Task: estimate the DFT-r2SCAN result for Pd2Cu2InSnBi2 (space group P3m1).
Answer: unit-cell parameter a 4.216 Å, cell length c 10.74 Å, mass density 9.954 g/cc, mean nearest-neighbour (NN) spacing 2.689 Å, minimum first-shell coordination distance d_min of Bi 2.762 Å and maximum distance from Bi to its first-shell neighbors 2.833 Å

Task: estimate the DFT-PBEsol result for Ba2FeNbO6 (space group P4/mmm) (ε_biax = -1.5% in the (001) plane) (remark: not the ground state).
Answer: unit-cell parameter a 3.931 Å, cell length c 8.371 Å, mass density 6.667 g/cc, mean nearest-neighbour (NN) spacing 2.123 Å, minimum first-shell coordination distance d_min of Fe 1.966 Å and maximum distance from Fe to its first-shell neighbors 2.217 Å

Q: What does DFT-PBEsol give for Hg4ZnSeTe4 (space group R3m)?
A: The unit-cell parameter a is 4.498 Å, the cell length c is 55.12 Å, the mass density is 7.518 g/cc and the mean nearest-neighbour (NN) spacing is 2.716 Å.

Task: estimate the DFT-r2SCAN result for a sheet of Mo2S3Se (-1.5% uniaxial strain along a shortest lattice vector).
Answer: unit-cell parameter a 3.168 Å, unit-cell parameter b 5.587 Å, mean nearest-neighbour (NN) spacing 2.419 Å, geometric thickness (center to center of the outermost atoms) 3.271 Å, minimum first-shell coordination distance d_min of Mo 2.396 Å and maximum distance from Mo to its first-shell neighbors 2.537 Å

Q: What does DFT-PBE give for Li3N (space group P6/mmm)?
A: The unit-cell parameter a is 3.634 Å, the cell length c is 3.869 Å, the mass density is 1.307 g/cc and the mean nearest-neighbour (NN) spacing is 2.016 Å.
As measured, it has a = 3.658 Å (hexagonal) and a density of 1.3 g/cm³.

Task: estimate the DFT-PBE result for La2MoN2O2 (space group P-6m2) (at p = 5 GPa).
Answer: unit-cell parameter a 3.484 Å, cell length c 9.905 Å, mass density 6.917 g/cc, mean nearest-neighbour (NN) spacing 2.214 Å, minimum first-shell coordination distance d_min of O 2.076 Å and maximum distance from O to its first-shell neighbors 2.076 Å

Task: estimate the PBE+D3(BJ) result for Ga2TeSe (space group P-6m2) (ε_biax = -3% in the (0001) plane).
Answer: unit-cell parameter a 3.817 Å, cell length c 16.55 Å, mass density 5.503 g/cc, mean nearest-neighbour (NN) spacing 2.498 Å, minimum first-shell coordination distance d_min of Se 2.494 Å and maximum distance from Se to its first-shell neighbors 2.494 Å

Task: estimate the r²SCAN+D3(BJ) result for Sc4SeTe5 (space group Cm) (at p = 4 GPa).
Answer: unit-cell parameter a 14.33 Å, unit-cell parameter b 3.791 Å, cell length c 9.511 Å, mass density 5.796 g/cc, mean nearest-neighbour (NN) spacing 2.757 Å and Sc-site bond length averaged over the 5 nearest neighbours 2.837 Å

Q: What does DFT-PBEsol give for Sc5InN6 (space group P2/m) (ε_biax = +0.8% in the (001) plane)?
A: The unit-cell parameter a is 5.552 Å, the unit-cell parameter b is 3.211 Å, the cell length c is 7.749 Å, the mass density is 5.092 g/cc, the mean nearest-neighbour (NN) spacing is 2.232 Å and the minimum first-shell coordination distance d_min of N is 2.199 Å.

Q: What does DFT-PBEsol give for WCo2Ni2Si7 (space group R3m) (ε_biax = -1% in the (0001) plane)?
A: The unit-cell parameter a is 3.736 Å, the cell length c is 38.54 Å, the mass density is 6.584 g/cc, the mean nearest-neighbour (NN) spacing is 2.304 Å, the minimum first-shell coordination distance d_min of W is 2.322 Å and the maximum distance from W to its first-shell neighbors is 2.742 Å.

Task: estimate the rVV10 result for WMoS2Te2 (space group P-6m2).
Answer: unit-cell parameter a 3.399 Å, cell length c 13.33 Å, mass density 7.462 g/cc, mean nearest-neighbour (NN) spacing 2.612 Å, minimum first-shell coordination distance d_min of W 2.743 Å and maximum distance from W to its first-shell neighbors 2.743 Å

Q: What does DFT-PBE give for RuCo4Si10 (space group I4/mmm) (ε_biax = -1% in the (001) plane)?
A: The unit-cell parameter a is 3.739 Å, the cell length c is 28.28 Å, the mass density is 5.189 g/cc, the mean nearest-neighbour (NN) spacing is 2.320 Å, the minimum first-shell coordination distance d_min of Si is 2.301 Å and the maximum distance from Si to its first-shell neighbors is 2.721 Å.